First-principles data

At the r2SCAN meta-GGA level, a Ga atom (bonded to 6 O; 3.73 Å from the defect) at an O vacancy (charge 0; the missing O was bonded to 1 In, 2 Ga and 1 Zn; nearest metals Ga at 1.5 Å, Zn at 1.8 Å, In at 2.3 Å, Ga at 2.8 Å and Zn at 3.1 Å) in amorphous In-Ga-Zn oxide (In:Ga:Zn = 1:4:1) (remark: such values missed their lab check; a learned potential made the glass) shows a ⁷¹Ga C_Q of 22.9 MHz and a ηQ of 0.32.